First-principles data

With r²SCAN, we obtain for YCuOSe (space group P4/nmm, no. 129) a mean static permittivity of 18.8, a mean polar phonon of 36 meV and a mean phonon of 26 meV.